Relaxed structures from a DFT study of atomic I adsorbed on Rh(111) precovered with 9.9 CO per nm²

They can include metastable forms and reference structures, such as a clean host or a free molecule. Learned potentials proposed many of the starting structures, and made any amorphous part.

A slab (C10IO10Rh64), relaxed in rev-vdW-DF2 with the first 32 atoms held:
85
Lattice="10.7803 0 0 -5.3901 9.336 0 0 0 22.5" pbc="T T F"
Rh 0 1.556 6
Rh 2.695 1.556 6
Rh 5.39 1.556 6
Rh 8.085 1.556 6
Rh -1.347 3.89 6
Rh 1.347 3.89 6
Rh 4.043 3.89 6
Rh 6.738 3.89 6
Rh -2.695 6.224 6
Rh 0 6.224 6
Rh 2.695 6.224 6
Rh 5.39 6.224 6
Rh -4.043 8.558 6
Rh -1.348 8.558 6
Rh 1.348 8.558 6
Rh 4.043 8.558 6
Rh 1.347 0.778 8.2
Rh 4.043 0.778 8.2
Rh 6.738 0.778 8.2
Rh 9.433 0.778 8.2
Rh 0 3.112 8.2
Rh 2.695 3.112 8.2
Rh 5.39 3.112 8.2
Rh 8.085 3.112 8.2
Rh -1.347 5.446 8.2
Rh 1.347 5.446 8.2
Rh 4.043 5.446 8.2
Rh 6.738 5.446 8.2
Rh -2.695 7.78 8.2
Rh 0 7.78 8.2
Rh 2.695 7.78 8.2
Rh 5.39 7.78 8.2
Rh -0.005 0.01 10.378
Rh 2.699 0.003 10.378
Rh 5.381 0.003 10.367
Rh 8.077 0.002 10.362
Rh 1.352 2.326 10.382
Rh 4.037 2.331 10.376
Rh 6.74 2.331 10.361
Rh 9.428 2.333 10.355
Rh -2.697 4.674 10.375
Rh -0.007 4.679 10.38
Rh 2.671 4.666 10.385
Rh 5.382 4.672 10.375
Rh -1.346 7.007 10.375
Rh 1.341 7.008 10.374
Rh 4.043 6.998 10.366
Rh 6.726 6.998 10.375
Rh 8.091 1.567 12.5
Rh -0.02 1.516 12.62
Rh 5.413 1.566 12.645
Rh -1.368 3.885 12.568
Rh 4.057 3.877 12.639
Rh 2.699 6.217 12.591
Rh -4.033 8.542 12.628
Rh -1.35 8.55 12.627
Rh 2.693 1.552 12.662
Rh 1.354 3.89 12.651
Rh 6.747 3.87 12.669
Rh -2.694 6.226 12.658
Rh 0.007 6.218 12.65
Rh 5.37 6.222 12.664
Rh 1.36 8.567 12.686
Rh 4.019 8.553 12.677
C 2.749 4.713 14.026
C 5.448 0.074 14.086
C 5.435 3.082 14.109
C 7.779 4.845 14.12
C -2.699 7.788 14.092
C 5.417 9.163 14.067
C 2.687 8.158 14.173
C 2.739 1.545 14.511
C 5.272 6.245 14.518
C 0.025 6.335 14.497
I -0.253 3.029 14.786
O 2.718 4.744 15.209
O 5.45 9.203 15.247
O 5.393 0.064 15.262
O 5.403 3.092 15.285
O 7.865 4.814 15.293
O -2.686 7.81 15.269
O 2.686 8.049 15.34
O 0.036 6.403 15.643
O 2.771 1.539 15.658
O 5.225 6.258 15.662

A slab (C10IO10Rh64), relaxed in rev-vdW-DF2 with the first 32 atoms held:
85
Lattice="10.7803 0 0 -5.3901 9.336 0 0 0 22.5" pbc="T T F"
Rh 0 1.556 6
Rh 2.695 1.556 6
Rh 5.39 1.556 6
Rh 8.085 1.556 6
Rh -1.347 3.89 6
Rh 1.347 3.89 6
Rh 4.043 3.89 6
Rh 6.738 3.89 6
Rh -2.695 6.224 6
Rh 0 6.224 6
Rh 2.695 6.224 6
Rh 5.39 6.224 6
Rh -4.043 8.558 6
Rh -1.348 8.558 6
Rh 1.348 8.558 6
Rh 4.043 8.558 6
Rh 1.347 0.778 8.2
Rh 4.043 0.778 8.2
Rh 6.738 0.778 8.2
Rh 9.433 0.778 8.2
Rh 0 3.112 8.2
Rh 2.695 3.112 8.2
Rh 5.39 3.112 8.2
Rh 8.085 3.112 8.2
Rh -1.347 5.446 8.2
Rh 1.347 5.446 8.2
Rh 4.043 5.446 8.2
Rh 6.738 5.446 8.2
Rh -2.695 7.78 8.2
Rh 0 7.78 8.2
Rh 2.695 7.78 8.2
Rh 5.39 7.78 8.2
Rh -0.002 0.007 10.38
Rh 2.69 0.007 10.381
Rh 8.081 0.001 10.357
Rh -1.348 2.334 10.382
Rh 1.341 2.337 10.365
Rh 4.034 2.335 10.381
Rh 6.729 2.346 10.378
Rh -2.69 4.665 10.372
Rh 0 4.668 10.382
Rh 2.688 4.666 10.38
Rh 5.377 4.663 10.376
Rh -4.045 7.016 10.376
Rh -1.363 7.003 10.378
Rh 1.344 7.005 10.357
Rh 4.045 7.001 10.378
Rh 0.002 9.335 10.354
Rh 6.732 3.884 12.548
Rh -2.692 6.231 12.548
Rh 5.386 6.226 12.541
Rh 1.341 8.562 12.485
Rh -0.016 1.546 12.621
Rh 2.707 1.549 12.618
Rh -1.364 3.899 12.645
Rh 1.348 3.908 12.621
Rh 5.403 1.536 12.702
Rh 8.066 1.542 12.716
Rh 4.054 3.899 12.668
Rh 0.002 6.247 12.717
Rh 2.685 6.245 12.7
Rh -4.044 8.543 12.668
Rh -1.324 8.556 12.702
Rh 4.018 8.556 12.7
C 1.337 2.339 14.039
C 3.999 0.802 14.118
C 9.452 0.797 14.12
C 1.339 5.417 14.12
C 6.731 1.737 14.213
C -0.832 7.307 14.213
C 3.52 7.303 14.203
C -1.29 3.856 14.494
C 3.965 3.857 14.514
C -4.053 8.642 14.514
I 6.731 5.45 14.731
O 1.341 2.337 15.218
O 3.961 0.825 15.294
O 9.493 0.815 15.296
O 1.344 5.372 15.296
O 6.722 1.844 15.38
O 3.612 7.249 15.369
O -0.927 7.262 15.38
O -1.23 3.82 15.641
O 3.907 3.823 15.661
O -4.053 8.707 15.661

A slab (C10IO10Rh64), relaxed in rev-vdW-DF2 with the first 32 atoms held:
85
Lattice="10.7803 0 0 -5.3901 9.336 0 0 0 22.5" pbc="T T F"
Rh 0 1.556 6
Rh 2.695 1.556 6
Rh 5.39 1.556 6
Rh 8.085 1.556 6
Rh -1.347 3.89 6
Rh 1.347 3.89 6
Rh 4.043 3.89 6
Rh 6.738 3.89 6
Rh -2.695 6.224 6
Rh 0 6.224 6
Rh 2.695 6.224 6
Rh 5.39 6.224 6
Rh -4.043 8.558 6
Rh -1.348 8.558 6
Rh 1.348 8.558 6
Rh 4.043 8.558 6
Rh 1.347 0.778 8.2
Rh 4.043 0.778 8.2
Rh 6.738 0.778 8.2
Rh 9.433 0.778 8.2
Rh 0 3.112 8.2
Rh 2.695 3.112 8.2
Rh 5.39 3.112 8.2
Rh 8.085 3.112 8.2
Rh -1.347 5.446 8.2
Rh 1.347 5.446 8.2
Rh 4.043 5.446 8.2
Rh 6.738 5.446 8.2
Rh -2.695 7.78 8.2
Rh 0 7.78 8.2
Rh 2.695 7.78 8.2
Rh 5.39 7.78 8.2
Rh 2.695 0 10.382
Rh 5.383 0.004 10.365
Rh 8.076 0.001 10.381
Rh 10.771 0.012 10.378
Rh 1.353 2.331 10.372
Rh 4.042 2.334 10.382
Rh 6.731 2.332 10.38
Rh 9.419 2.329 10.376
Rh -2.693 4.667 10.378
Rh -0.003 4.682 10.376
Rh 2.68 4.67 10.378
Rh 5.387 4.67 10.358
Rh -1.349 7.009 10.38
Rh 1.342 7.009 10.381
Rh 4.045 7.001 10.355
Rh 6.734 7.004 10.358
Rh -0.005 1.55 12.548
Rh -1.351 3.892 12.541
Rh 1.35 3.898 12.548
Rh 5.384 6.228 12.485
Rh 2.678 1.566 12.646
Rh 5.391 1.575 12.621
Rh -1.363 8.548 12.621
Rh 1.359 8.551 12.618
Rh 8.097 1.565 12.668
Rh 4.045 3.914 12.717
Rh 6.728 3.912 12.7
Rh -2.719 6.222 12.7
Rh -0.002 6.209 12.668
Rh 2.719 6.223 12.702
Rh -4.062 8.544 12.717
Rh 4.056 8.538 12.702
C 5.381 0.006 14.04
C 5.381 3.083 14.12
C -2.675 7.802 14.12
C 2.65 7.806 14.118
C 3.214 4.975 14.214
C 7.556 4.973 14.203
C 5.384 8.732 14.214
C 2.751 1.524 14.495
C 8.009 1.525 14.514
C -0.011 6.305 14.514
I -0.008 3.117 14.732
O 5.384 0.004 15.219
O 5.387 3.039 15.296
O -2.634 7.819 15.296
O 2.612 7.828 15.294
O 3.119 4.931 15.381
O 7.647 4.921 15.37
O 5.374 8.836 15.381
O 2.812 1.489 15.642
O 7.949 1.491 15.661
O -0.012 6.374 15.661

A slab (C10IO10Rh64), relaxed in rev-vdW-DF2 with the first 32 atoms held:
85
Lattice="10.7803 0 0 -5.3901 9.336 0 0 0 22.5" pbc="T T F"
Rh 0 1.556 6
Rh 2.695 1.556 6
Rh 5.39 1.556 6
Rh 8.085 1.556 6
Rh -1.347 3.89 6
Rh 1.347 3.89 6
Rh 4.043 3.89 6
Rh 6.738 3.89 6
Rh -2.695 6.224 6
Rh 0 6.224 6
Rh 2.695 6.224 6
Rh 5.39 6.224 6
Rh -4.043 8.558 6
Rh -1.348 8.558 6
Rh 1.348 8.558 6
Rh 4.043 8.558 6
Rh 1.347 0.778 8.2
Rh 4.043 0.778 8.2
Rh 6.738 0.778 8.2
Rh 9.433 0.778 8.2
Rh 0 3.112 8.2
Rh 2.695 3.112 8.2
Rh 5.39 3.112 8.2
Rh 8.085 3.112 8.2
Rh -1.347 5.446 8.2
Rh 1.347 5.446 8.2
Rh 4.043 5.446 8.2
Rh 6.738 5.446 8.2
Rh -2.695 7.78 8.2
Rh 0 7.78 8.2
Rh 2.695 7.78 8.2
Rh 5.39 7.78 8.2
Rh 2.69 0.003 10.354
Rh 10.776 0 10.39
Rh 1.346 2.338 10.39
Rh 4.029 2.341 10.373
Rh 6.736 2.332 10.364
Rh 9.427 2.337 10.376
Rh -2.694 4.67 10.364
Rh 0.008 4.668 10.376
Rh 2.69 4.67 10.381
Rh 5.381 4.673 10.354
Rh -1.345 7.004 10.373
Rh 1.348 7.002 10.36
Rh 4.039 7.006 10.381
Rh 6.725 7.01 10.373
Rh 0 9.333 10.373
Rh 2.699 9.329 10.376
Rh -1.375 8.574 12.528
Rh 2.687 1.548 12.557
Rh 6.754 3.88 12.565
Rh -0.009 6.224 12.616
Rh 2.708 6.217 12.608
Rh -4.04 8.569 12.557
Rh 1.343 8.566 12.618
Rh -0.001 1.557 12.676
Rh 5.389 1.559 12.719
Rh 8.077 1.565 12.66
Rh -1.359 3.895 12.665
Rh 1.352 3.862 12.664
Rh 4.068 3.883 12.687
Rh -2.699 6.224 12.717
Rh 5.409 6.206 12.687
Rh 4.068 8.569 12.664
C 8.024 3.144 14.044
C 1.31 7.022 14.042
C 6.582 0.581 14.126
C 3.972 5.489 14.097
C -1.252 5.659 14.122
C 4.778 2.771 14.213
C 6.729 6.145 14.213
C -0.191 1.668 14.508
C 1.479 3.921 14.511
C 4.076 8.432 14.511
I -2.614 9.288 14.757
O 7.939 3.191 15.22
O 1.332 7.008 15.219
O 6.664 0.58 15.298
O 3.939 5.508 15.272
O -1.211 5.594 15.295
O 4.784 2.798 15.383
O 6.709 6.126 15.382
O -0.297 1.729 15.653
O 1.565 3.955 15.655
O 4.087 8.342 15.656

A slab (C10IO10Rh64), relaxed in rev-vdW-DF2 with the first 32 atoms held:
85
Lattice="10.7803 0 0 -5.3901 9.336 0 0 0 22.5" pbc="T T F"
Rh 0 1.556 6
Rh 2.695 1.556 6
Rh 5.39 1.556 6
Rh 8.085 1.556 6
Rh -1.347 3.89 6
Rh 1.347 3.89 6
Rh 4.043 3.89 6
Rh 6.738 3.89 6
Rh -2.695 6.224 6
Rh 0 6.224 6
Rh 2.695 6.224 6
Rh 5.39 6.224 6
Rh -4.043 8.558 6
Rh -1.348 8.558 6
Rh 1.348 8.558 6
Rh 4.043 8.558 6
Rh 1.347 0.778 8.2
Rh 4.043 0.778 8.2
Rh 6.738 0.778 8.2
Rh 9.433 0.778 8.2
Rh 0 3.112 8.2
Rh 2.695 3.112 8.2
Rh 5.39 3.112 8.2
Rh 8.085 3.112 8.2
Rh -1.347 5.446 8.2
Rh 1.347 5.446 8.2
Rh 4.043 5.446 8.2
Rh 6.738 5.446 8.2
Rh -2.695 7.78 8.2
Rh 0 7.78 8.2
Rh 2.695 7.78 8.2
Rh 5.39 7.78 8.2
Rh -0.006 0.02 10.377
Rh 2.693 0.003 10.377
Rh 5.377 0.001 10.353
Rh 8.078 0.008 10.374
Rh 1.35 2.33 10.38
Rh 4.043 2.333 10.37
Rh 6.741 2.329 10.374
Rh 9.424 2.334 10.388
Rh -2.687 4.666 10.379
Rh -0.006 4.679 10.381
Rh 2.679 4.669 10.357
Rh 5.387 4.668 10.367
Rh -1.351 7.006 10.376
Rh 1.342 7.011 10.37
Rh 4.04 7.005 10.365
Rh 6.725 6.999 10.379
Rh 1.383 3.914 12.539
Rh 0.006 1.531 12.638
Rh 5.389 1.562 12.628
Rh -1.358 3.908 12.626
Rh 4.039 3.889 12.577
Rh 6.72 3.889 12.638
Rh -2.704 6.236 12.641
Rh 2.694 6.229 12.582
Rh -4.04 8.546 12.641
Rh 4.031 8.544 12.636
Rh -1.356 8.554 12.63
Rh 1.349 8.557 12.627
Rh 2.695 1.579 12.668
Rh 8.094 1.563 12.663
Rh 0.019 6.217 12.667
Rh 5.348 6.206 12.674
C 5.408 0.02 14.052
C 5.367 3.115 14.051
C 7.914 4.754 14.064
C -2.751 7.76 14.092
C 2.675 7.77 14.054
C 5.379 9.171 14.065
C 2.798 1.508 14.511
C 8.033 1.537 14.509
C 5.22 6.139 14.521
C -0.005 6.356 14.509
I 0.145 3.208 14.762
O 5.408 0.016 15.232
O 5.283 3.15 15.228
O 7.96 4.725 15.244
O 2.663 7.692 15.232
O 5.373 9.209 15.246
O -2.734 7.77 15.27
O 2.868 1.44 15.657
O 7.999 1.52 15.658
O 5.166 6.109 15.666
O -0.032 6.45 15.654

A slab (C10O10Rh64), relaxed in rev-vdW-DF2 with the first 32 atoms held:
84
Lattice="10.7803 0 0 -5.3901 9.336 0 0 0 22.5" pbc="T T F"
Rh 0 1.556 6
Rh 2.695 1.556 6
Rh 5.39 1.556 6
Rh 8.085 1.556 6
Rh -1.347 3.89 6
Rh 1.347 3.89 6
Rh 4.043 3.89 6
Rh 6.738 3.89 6
Rh -2.695 6.224 6
Rh 0 6.224 6
Rh 2.695 6.224 6
Rh 5.39 6.224 6
Rh -4.043 8.558 6
Rh -1.348 8.558 6
Rh 1.348 8.558 6
Rh 4.043 8.558 6
Rh 1.347 0.778 8.2
Rh 4.043 0.778 8.2
Rh 6.738 0.778 8.2
Rh 9.433 0.778 8.2
Rh 0 3.112 8.2
Rh 2.695 3.112 8.2
Rh 5.39 3.112 8.2
Rh 8.085 3.112 8.2
Rh -1.347 5.446 8.2
Rh 1.347 5.446 8.2
Rh 4.043 5.446 8.2
Rh 6.738 5.446 8.2
Rh -2.695 7.78 8.2
Rh 0 7.78 8.2
Rh 2.695 7.78 8.2
Rh 5.39 7.78 8.2
Rh 0.005 0.003 10.38
Rh 2.684 0.005 10.383
Rh 8.079 0.002 10.354
Rh -1.346 2.339 10.382
Rh 1.339 2.339 10.368
Rh 4.032 2.341 10.383
Rh 6.728 2.343 10.36
Rh -2.69 4.665 10.373
Rh -0.003 4.665 10.382
Rh 2.695 4.662 10.38
Rh 5.381 4.667 10.374
Rh -4.046 7.011 10.374
Rh -1.36 7.006 10.36
Rh 1.343 7.006 10.354
Rh 4.037 7.005 10.362
Rh 0.005 9.333 10.354
Rh 1.34 8.562 12.481
Rh -0.008 1.553 12.633
Rh 2.694 1.557 12.637
Rh 1.346 3.898 12.633
Rh 6.73 3.904 12.579
Rh -2.711 6.224 12.579
Rh 5.396 6.221 12.572
Rh 5.388 1.535 12.655
Rh 8.079 1.542 12.668
Rh -1.381 3.909 12.655
Rh 4.068 3.907 12.671
Rh 0.009 6.237 12.668
Rh 2.675 6.235 12.658
Rh -4.045 8.527 12.671
Rh -1.331 8.571 12.655
Rh 4.023 8.57 12.658
C 9.329 0.731 14.118
C 4.084 0.754 14.111
C 6.728 2.245 14.057
C 1.334 2.342 14.056
C 1.336 5.559 14.118
C 3.961 7.049 14.051
C -1.276 7.055 14.057
C -1.444 3.946 14.51
C 4.11 3.946 14.525
C -4.057 8.472 14.525
O 1.33 2.344 15.236
O 6.721 2.405 15.225
O -1.418 6.981 15.225
O 4.1 6.969 15.219
O 4.055 0.771 15.287
O 9.375 0.753 15.292
O 1.34 5.508 15.292
O -1.465 3.957 15.656
O 4.124 3.958 15.671
O -4.061 8.453 15.671
